Computed values

Y5Ge2Bi in I4/mcm by r²SCAN => shear modulus of elasticity 37.8 GPa, elastic modulus 94.6 GPa, transverse contraction ratio 0.25, crystal density 6.20 g/cm3, bulk modulus (K) 63.6 GPa, universal anisotropy 0.15
Ti₂KBr₆ in C2/m, No. 12 by r2SCAN+U+rVV10 => volume per atom 31.6 Å³ per atom
Dy₂LaRb₃Te₆ in C2/m, No. 12 by r2SCAN+rVV10 shifted to the HSE06 gap => refractive index n for 589 nm light polarised normal to (001) 2.55, refractive index n_b at 589 nm 2.81, refractive index along the a axis at 589 nm 2.82
WSeS in P3̄m1, No. 164 by r2SCAN+rVV10 => shear modulus of elasticity 40.4 GPa, elastic modulus 97.8 GPa, transverse contraction ratio 0.21, crystal density 8.43 g/cm3, bulk modulus (K) 40.4 GPa, universal anisotropy 5.4